r²SCAN run on monoclinic WTa5Cr2N8 in C2/m, spin-paired calculation finished: volume = 10.1 Å³ per atom
PBE+D4 run on cubic Li2AuAs in Fm-3m finished: density of states within about 0.2 eV of the Fermi level = 0.295 states/eV per atom, mean Fermi velocity = 9.235 10⁵ m/s
revTPSS run on Pd6Si2Ge in P-62m finished: density of states within about 0.4 eV of the Fermi level = 0.201 states/eV per atom
PBE+D3(BJ) run on trigonal Mg3Cd3S5Se in P3m1 finished: calculated band gap = 1.79 eV
rev-vdW-DF2 run on monoclinic PtP2SnSe6 in C2, +1% uniaxial deformation along [001] finished: hole mass (harmonic mean over directions) = 2.154 m_e, energy relative to the unstrained cell = 0.160 meV/atom, uniaxial stress, positive in tension = 0.238 GPa
PBE run on tetragonal B2AsSb in P-4m2, -1% isotropic strain within the (001) plane finished: energy relative to the unstrained cell = 2.698 meV/atom, mean in-plane stress, positive in tension = -2.513 GPa
PET-OMat-S (machine-learned potential) run on tetragonal RuNi in P4/mmm, -1.5% uniaxial deformation along [100] finished: energy relative to the unstrained cell = 1.989 meV/atom, uniaxial stress, positive in tension = -3.508 GPa
PBEsol run on cubic Mo2Ir in Fm-3m, fixed Mo2Co cell finished: density of states within about 0.2 eV of the Fermi level = 0.830 states/eV per atom, mean Fermi velocity = 4.439 10⁵ m/s
PET-MAD-S 1.6+D3(BJ) (machine-learned potential) run on monoclinic ordered WS0.25Se1.75 in Cm finished: volume = 20.5 Å³ per atom
PET-OMAD-S (machine-learned potential) run on orthorhombic VW4 in Fmmm finished: volume = 15.2 Å³ per atom
PBEsol run on Ca3NiReSe7 in I4mm, at 4.5 GPa finished: density of states within about 0.4 eV of the Fermi level = 0.530 states/eV per atom
PBEsol run on orthorhombic Ga3N2As in Imm2 finished: volume = 14.4 Å³ per atom
LDA run on B1 KF, +1.6% isotropic strain within the (001) plane finished: energy relative to the unstrained cell = 2.033 meV/atom, mean in-plane stress, positive in tension = 1.547 GPa
r²SCAN run on tetragonal ZrWN2 in P4/mmm (remark: doubtful: it includes the strain energy of another functional's geometry) finished: energy of formation = -0.87 eV per atom
PBEsol run on La3TlC in Pm-3m finished: Drude plasma energy (mean over directions) = 2.983 eV, resistivity times mean free path, ρλ (mean over directions) = 21.61 10⁻¹⁶ Ω m², Poisson's ratio (Hill average) = 0.249, longitudinal speed of sound in a polycrystal = 3.781 km/s, transverse speed of sound in a polycrystal = 2.187 km/s, elastic Debye temperature = 239.4 K
LDA run on YAlN2 in I41/amd finished: calculated band gap = 1.00 eV
LDA run on monoclinic ordered Sn0.3Ge0.4Si0.3 in Cm, -2% isotropic strain within the (001) plane finished: volume = 23.3 Å³ per atom
rev-vdW-DF2 run on orthorhombic MoTeO6 in Pmn21 finished: volume = 12.2 Å³ per atom
PBE run on orthorhombic K5PS4Cl2 in Amm2 (remark: doubtful) finished: hole mass (harmonic mean over directions) = 3.028 m_e
r²SCAN run on MoReS4 in P-6m2, on the lattice of MoReSe4 finished: density of states within about 0.2 eV of the Fermi level = 0.421 states/eV per atom
HSE06@PBE run on orthorhombic LiAgGeO3 in Pmm2, -1% uniaxial deformation along [001] finished: calculated band gap = 1.90 eV
PET-MAD-S 1.6 (machine-learned potential) run on rhombohedral ordered Sc0.5In0.5N in R-3m finished: volume = 11.9 Å³ per atom
PBEsol run on monoclinic Li3Co2NiO6 in C2/m, +1.6% (001) biaxial strain, out-of-plane dimension fixed finished: spin polarisation near the Fermi level = 36.63 %, largest spin moment on one atom = 0.841 μB, energy relative to the unstrained cell = 3.928 meV/atom, mean in-plane stress, positive in tension = 5.320 GPa
PET-OMat-S (machine-learned potential) run on orthorhombic In2BAs3 in Imm2 (remark: without LO-TO splitting) finished: top optical phonon = 575 cm⁻¹